Within PBE, AgGaSeS (space group P3$_2$) is found to have a formation energy per atom of -0.40 eV per atom.

RbPaS$_3$ (space group Cmcm) was studied in r2SCAN, where its formation energy per atom equals -1.82 eV per atom.

In the lab, HfPt3 (P63/mmc) shows a formation enthalpy of -513 kJ/mol, or -1.33 eV/atom (298 K). Ni3Ti-type HfPt$_3$ was studied in PBE, where its formation energy per atom equals -1.07 eV per atom.

Within r2SCAN, Na2Mn(SO4)F2 (space group C2/c) is found to have a formation energy per atom of -2.24 eV per atom.

Within PBE, Ti$_3$Fe$_2$Al$_3$ (space group P4/mmm) is found to have a formation energy per atom of -0.41 eV per atom.

Ba$_2$InBS$_5$ (space group Pmc2$_1$) was studied in r2SCAN, where its formation energy per atom equals -1.52 eV per atom.

Within HSEsol, olivine-type Mg$_2$SiSe$_4$ is found to have a formation energy per atom of -1.07 eV per atom.

Within r2SCAN+rVV10, NaLiTeO4 (space group P2/m) is found to have a formation energy per atom of -1.61 eV per atom.

NH3S2O2 (space group Cm) was studied in r2SCAN+D4, where its formation energy per atom equals -0.64 eV per atom.

CeTa2B3 (space group Cmcm) was studied in PBE, where its formation energy per atom equals -0.65 eV per atom.

LiCaC2N (space group Cm) was studied in PBEsol, where its formation energy per atom equals -0.45 eV per atom.

Zr$_{14}$Nb$_2$Fe$_3$ (space group P6/mmm) was studied in r2SCAN, where its formation energy per atom equals -0.02 eV per atom.

Co2Br3Cl (space group P3m1) was studied in r2SCAN+rVV10, where its formation energy per atom equals -0.62 eV per atom.

B8Se6S9 (space group P63/m) was studied in HSE06+D3, where its formation energy per atom equals -0.30 eV per atom.

La$_5$CuS$_4$ (space group Cm) was studied in r2SCAN, where its formation energy per atom equals -1.96 eV per atom.

Within r2SCAN+rVV10, Cu(OH)F (space group Pc) is found to have a formation energy per atom of -1.31 eV per atom.

Within HSE06, Li$_4$SrAs$_2$ (space group R$\bar{3}$m) is found to have a formation energy per atom of -0.96 eV per atom.

Within rev-vdW-DF2, TlCl2 (space group I41/a) is found to have a formation energy per atom of -0.93 eV per atom.

Within r2SCAN, KPt2As2 (space group P21/m) is found to have a formation energy per atom of -0.47 eV per atom.

SrRuSi (space group P4/nmm) was studied in r2SCAN, where its formation energy per atom equals -0.65 eV per atom.

UNCl (space group P4/nmm) was studied in r2SCAN, where its formation energy per atom equals -2.04 eV per atom.

Within r2SCAN, Ti2MnCo (space group Fm-3m) is found to have a formation energy per atom of -0.27 eV per atom.

SrCa$_2$Cl$_6$ (space group C2/c) was studied in r2SCAN+rVV10, where its formation energy per atom equals -2.81 eV per atom.

Within r2SCAN, LiBaVO$_4$ (space group C2/m) is found to have a formation energy per atom of -2.86 eV per atom.

Within PBE, ThOSe (space group P2$_1$3) is found to have a formation energy per atom of -2.86 eV per atom.

Within HSE06, InSiTe$_3$ (space group R$\bar{3}$) is found to have a formation energy per atom of -0.30 eV per atom.

RbV3O6 (space group P21/m) was studied in r2SCAN+U, where its formation energy per atom equals -2.42 eV per atom.

Rb$_2$AuRhI$_6$ (space group P2$_1$/c) was studied in r2SCAN+rVV10, where its formation energy per atom equals -0.77 eV per atom.

Within r2SCAN+rVV10, Cs$_3$PuO$_4$(OH)$_2$·3H$_2$O (space group C2/c) is found to have a formation energy per atom of -1.65 eV per atom.

Within r2SCAN, CsCrS$_2$ (space group P$\bar{1}$) is found to have a formation energy per atom of -1.15 eV per atom.

Within r2SCAN, La$_2$ThFeSb$_6$ (space group C2) is found to have a formation energy per atom of -0.86 eV per atom.

Within r2SCAN, CaZnGe (space group P63/mmc) is found to have a formation energy per atom of -0.63 eV per atom.